1. non-crystalline In-Ga oxide of metal composition In:Ga = 1:5, Ga atom (bonded to 4 O; 2.36 Å from the defect) at interstitial H (charge -1; as a hydroxyl; nearest metals Ga at 2.4 Å, Ga at 2.6 Å, Ga at 2.7 Å, Ga at 2.7 Å and Ga at 2.8 Å): DFT-r2SCAN (remark: not checked against measurements; a learned potential made the glass; metals trap two of the electrons, and in HSE06 such forms are almost never as stable as charge +1; without the cell's charged background, about 0.2 eV higher per unit of positive charge; with the core hole its sign may differ) initial-state gallium 1s core-electron binding energy minus its mean value in the film without defects 0.25 eV, initial-state Ga 1s core-level shift (CLS) from the same atom's binding energy in the pristine structure -0.25 eV
2. non-crystalline In-Ga oxide of metal composition In:Ga = 1:2, Ga atom (bonded to 5 O; 3.83 Å from the defect) at interstitial H (charge +1; as a hydroxyl; nearest metals Ga at 2.5 Å, In at 2.6 Å, Ga at 2.7 Å, Ga at 2.8 Å and In at 3.2 Å): DFT-r2SCAN (remark: not checked against measurements; a learned potential made the glass; without the cell's charged background, about 0.2 eV higher per unit of positive charge; with the core hole its sign may differ) initial-state gallium 1s core-electron binding energy minus its mean value in the film without defects 0.28 eV, initial-state Ga 1s core-level shift (CLS) from the same atom's binding energy in the pristine structure 0.09 eV
3. amorphous Ga2O3, Ga atom (bonded to 5 O; 3.97 Å from the defect) at interstitial H (charge -1; as H on metal; nearest metals Ga at 1.5 Å, Ga at 2.6 Å, Ga at 3.4 Å, Ga at 3.4 Å and Ga at 3.5 Å): DFT-r2SCAN (remark: not checked against measurements; a learned potential made the glass; usually not the lowest form at this charge; without the cell's charged background, about 0.2 eV higher per unit of positive charge; with the core hole its sign may differ) initial-state gallium 1s core-electron binding energy minus its mean value in the film without defects -0.28 eV, initial-state Ga 1s core-level shift (CLS) from the same atom's binding energy in the pristine structure 0.15 eV
4. amorphous Ga-Zn oxide (Ga:Zn = 5:1), Ga atom (bonded to 4 O; 2.97 Å from the defect) at interstitial H (charge -1; as H on metal; nearest metals Ga at 1.5 Å, Ga at 2.4 Å, Ga at 2.6 Å, Ga at 3.0 Å and Ga at 3.1 Å): DFT-r2SCAN (remark: not checked against measurements; a learned potential made the glass; usually not the lowest form at this charge; without the cell's charged background, about 0.2 eV higher per unit of positive charge; with the core hole its sign may differ) initial-state gallium 1s core-electron binding energy minus its mean value in the film without defects -0.27 eV, initial-state Ga 1s core-level shift (CLS) from the same atom's binding energy in the pristine structure -0.11 eV
5. a-In–Ga–Zn–O with cation ratio In:Ga:Zn = 1:4:1, Ga atom (neighbours O at 1.82, 1.82, 1.88 and 1.91 Å; nearest metal Ga at 2.83 Å; 2.61 Å from the defect) at interstitial H (charge +1; as a hydroxyl; nearest metals Zn at 2.4 Å, Ga at 2.6 Å, In at 2.7 Å, Ga at 2.9 Å and Ga at 3.3 Å): DFT-r2SCAN (remark: not checked against measurements; a learned potential made the glass; without the cell's charged background, about 0.2 eV higher per unit of positive charge; with the core hole its sign may differ) initial-state gallium 1s core-electron binding energy minus its mean value in the film without defects 0.28 eV, initial-state Ga 1s core-level shift (CLS) from the same atom's binding energy in the pristine structure 0.54 eV
6. non-crystalline In-Ga oxide of metal composition In:Ga = 1:1, Ga atom (bonded to 4 O; 2.84 Å from the defect) at an O vacancy (charge +2; the missing O was bonded to 1 In and 2 Ga; nearest metals Ga at 2.2 Å, Ga at 2.3 Å, In at 2.5 Å, Ga at 2.8 Å and Ga at 3.6 Å): DFT-r2SCAN (remark: not checked against measurements; a learned potential made the glass; without the cell's charged background, about 0.2 eV higher per unit of positive charge; with the core hole its sign may differ) initial-state gallium 1s core-electron binding energy minus its mean value in the film without defects 0.51 eV, initial-state Ga 1s core-level shift (CLS) from the same atom's binding energy in the pristine structure 0.24 eV
7. a-In–Ga–Zn–O with cation ratio In:Ga:Zn = 2:3:1, Ga atom (bonded to 5 O; 3.16 Å from the defect) at an O vacancy (charge 0; the missing O was bonded to 1 In and 2 Ga; nearest metals Ga at 1.6 Å, In at 1.7 Å, Ga at 2.8 Å, Ga at 3.2 Å and Ga at 3.6 Å): DFT-r2SCAN (remark: not checked against measurements; a learned potential made the glass; includes a lasting rearrangement of the glass; with the core hole its sign may differ) initial-state gallium 1s core-electron binding energy minus its mean value in the film without defects 0.24 eV, initial-state Ga 1s core-level shift (CLS) from the same atom's binding energy in the pristine structure -0.09 eV
8. amorphous Ga-Zn oxide (Ga:Zn = 2:1), Ga atom (bonded to 4 O; 3.28 Å from the defect) at interstitial H (charge +1; as a hydroxyl; nearest metals Ga at 2.4 Å, Zn at 2.4 Å, Ga at 2.6 Å, Ga at 3.1 Å and Ga at 3.3 Å): DFT-r2SCAN (remark: not checked against measurements; a learned potential made the glass; without the cell's charged background, about 0.2 eV higher per unit of positive charge; with the core hole its sign may differ) initial-state gallium 1s core-electron binding energy minus its mean value in the film without defects 0.05 eV, initial-state Ga 1s core-level shift (CLS) from the same atom's binding energy in the pristine structure 0.01 eV
9. non-crystalline In-Ga oxide of metal composition In:Ga = 2:1, Ga atom (bonded to 5 O; 2.01 Å from the defect) at an O vacancy (charge +2; the missing O was bonded to 2 In and 1 Ga; nearest metals Ga at 2.0 Å, In at 2.3 Å, In at 2.5 Å, Ga at 2.7 Å and In at 3.0 Å): DFT-r2SCAN (remark: not checked against measurements; a learned potential made the glass; without the cell's charged background, about 0.2 eV higher per unit of positive charge; with the core hole its sign may differ) initial-state gallium 1s core-electron binding energy minus its mean value in the film without defects -0.41 eV, initial-state Ga 1s core-level shift (CLS) from the same atom's binding energy in the pristine structure -0.09 eV
10. low-density a-InGaZnO4 model with ρ = 5.53 g·cm⁻³, Ga atom (bonded to 4 O; to 5 O without the defect; 3.71 Å from the defect) at an O vacancy holding two H (charge 0; as two H on metals; the missing O was bonded to 3 In and 1 Ga; nearest metals Ga at 1.9 Å, In at 2.3 Å, In at 2.4 Å, In at 2.8 Å and Zn at 3.3 Å): DFT-r2SCAN (remark: not checked against measurements; a learned potential made the glass; includes a lasting rearrangement of the glass; with the core hole its sign may differ) initial-state gallium 1s core-electron binding energy minus its mean value in the film without defects -0.14 eV, initial-state Ga 1s core-level shift (CLS) from the same atom's binding energy in the pristine structure -0.21 eV